Calculated properties

TiRh2Be in Fm-3m, no. 225 | r2SCAN meta-GGA | mean atomic volume: 13 Å3/atom
LiInGe2O6 in C2/c | r2SCAN meta-GGA | mean atomic volume: 12 Å3/atom
TiFe14Ge in Cmmm | r2SCAN meta-GGA | mean atomic volume: 12 Å3/atom
Sn7TeI12 in R-3, no. 148 | r²SCAN+rVV10 | mean atomic volume: 41 Å3/atom
Sc6Rh7Al16 in Fm-3m, no. 225 | r2SCAN meta-GGA | mean atomic volume: 16 Å3/atom
BaIr in R-3m, no. 166 | r2SCAN meta-GGA | mean atomic volume: 37 Å3/atom
Mg7Zn16BeS24 in Pm, no. 6 | r²SCANh | mean atomic volume: 20 Å3/atom
ZnInAlSe4 in I-4, no. 82 | r2SCAN meta-GGA | mean atomic volume: 26 Å3/atom